Within PBEsol, Cu_Ir at the Σ5 (310)[001] STGB of CsCl-type IrAl (one solute atom per 0.85 nm²) (remark: not checked against measurements) is found to have a segregation energy at the most stable site, relative to a substitutional site in bulk IrAl (negative = favorable segregation) of -0.46 eV.